Computed values

r2SCAN meta-GGA predicts that HfZr2TiCu2 (P4mm) has an unscreened plasma energy of the conduction electrons of 3.33 eV, a smallest principal Drude plasma energy ħω_p of 2.68 eV, an energy of the lowest plasmon mode of 15.00 eV, a solar-weighted absorptance of an optically thick sample of 39 %, a luminous transmittance T_lum for a 10 nm thin film of 18 % and a hyperbolic spectral bandwidth Δ(ħω) of 0.00 eV.
r2SCAN meta-GGA predicts that CaAu8Ga4 (I4/mmm, No. 139) has an unscreened plasma energy of the conduction electrons of 6.05 eV, a smallest principal Drude plasma energy ħω_p of 5.68 eV, a plasmonic figure of merit −ε′/ε″ at 633 nm of 1.0, a solar-weighted absorptance of an optically thick sample of 24 %, a luminous transmittance T_lum for a 10 nm thin film of 26 % and a hyperbolic spectral bandwidth Δ(ħω) of 0.00 eV.
r2SCAN+rVV10 predicts that BaNiSb2 (Fmm2, No. 42) has an unscreened plasma energy of the conduction electrons of 3.35 eV, a smallest principal Drude plasma energy ħω_p of 1.04 eV, an energy of the lowest plasmon mode of 12.01 eV, a plasmonic figure of merit −ε′/ε″ at 633 nm of 0.26, a solar-weighted absorptance of an optically thick sample of 50 % and a luminous transmittance T_lum for a 10 nm thin film of 41 %.
r2SCAN meta-GGA gives Mg3NbPt12 (P4/mmm, No. 123) an unscreened plasma energy of the conduction electrons of 4.16 eV, a smallest principal Drude plasma energy ħω_p of 3.36 eV, an energy of the lowest plasmon mode of 21.46 eV, a plasmonic figure of merit −ε′/ε″ at 633 nm of 0.19, a solar-weighted absorptance of an optically thick sample of 36 % and a luminous transmittance T_lum for a 10 nm thin film of 13 %.
r2SCAN meta-GGA predicts that La2MgAg4Ga3 (P-4m2) has an unscreened plasma energy of the conduction electrons of 4.00 eV, a smallest principal Drude plasma energy ħω_p of 3.38 eV, an energy of the lowest plasmon mode of 11.23 eV, a plasmonic figure of merit −ε′/ε″ at 633 nm of 0.36, a solar-weighted absorptance of an optically thick sample of 37 % and a luminous transmittance T_lum for a 10 nm thin film of 35 %.
r2SCAN meta-GGA predicts that SrGa2Al3 (C2/m, No. 12) has an unscreened plasma energy of the conduction electrons of 4.49 eV, a smallest principal Drude plasma energy ħω_p of 2.03 eV, an energy of the lowest plasmon mode of 13.25 eV, a plasmonic figure of merit −ε′/ε″ at 633 nm of 0.17, a solar-weighted absorptance of an optically thick sample of 34 % and a luminous transmittance T_lum for a 10 nm thin film of 14 %.
r2SCAN meta-GGA gives Mg3ZrAu2 (Pmc21) an unscreened plasma energy of the conduction electrons of 3.50 eV, a smallest principal Drude plasma energy ħω_p of 3.02 eV, an energy of the lowest plasmon mode of 12.09 eV, a plasmonic figure of merit −ε′/ε″ at 633 nm of 0.42, a solar-weighted absorptance of an optically thick sample of 32 % and a luminous transmittance T_lum for a 10 nm thin film of 22 %.
r2SCAN meta-GGA gives Ba2MgPd4Ge3 (P-4m2, No. 115) an unscreened plasma energy of the conduction electrons of 4.08 eV, a smallest principal Drude plasma energy ħω_p of 3.18 eV, an energy of the lowest plasmon mode of 11.90 eV, a plasmonic figure of merit −ε′/ε″ at 633 nm of 0.55, a solar-weighted absorptance of an optically thick sample of 40 % and a luminous transmittance T_lum for a 10 nm thin film of 42 %.
r2SCAN meta-GGA gives HfCo5B2 (Immm, No. 71) an unscreened plasma energy of the conduction electrons of 3.49 eV, a smallest principal Drude plasma energy ħω_p of 2.97 eV, an energy of the lowest plasmon mode of 20.10 eV, a plasmonic figure of merit −ε′/ε″ at 633 nm of 0.02, a solar-weighted absorptance of an optically thick sample of 38 % and a luminous transmittance T_lum for a 10 nm thin film of 19 %.
r2SCAN meta-GGA gives TiCrAs (P-62m, No. 189) an unscreened plasma energy of the conduction electrons of 2.00 eV, a smallest principal Drude plasma energy ħω_p of 1.64 eV, an energy of the lowest plasmon mode of 20.65 eV, a solar-weighted absorptance of an optically thick sample of 46 %, a luminous transmittance T_lum for a 10 nm thin film of 20 % and a hyperbolic spectral bandwidth Δ(ħω) of 0.00 eV.
r2SCAN meta-GGA predicts that ScNi5 (P6/mmm, No. 191) has an unscreened plasma energy of the conduction electrons of 4.55 eV, a smallest principal Drude plasma energy ħω_p of 4.30 eV, an energy of the lowest plasmon mode of 8.59 eV, a plasmonic figure of merit −ε′/ε″ at 633 nm of 0.26, a solar-weighted absorptance of an optically thick sample of 34 % and a luminous transmittance T_lum for a 10 nm thin film of 21 %.
r2SCAN meta-GGA predicts that TaCrIr2 (P4/mmm) has an unscreened plasma energy of the conduction electrons of 4.19 eV, an energy of the lowest plasmon mode of 14.56 eV, a solar-weighted absorptance of an optically thick sample of 43 %, a luminous transmittance T_lum for a 10 nm thin film of 12 % and an average imaginary part of the interband relative permittivity (800–2500 nm) of 30.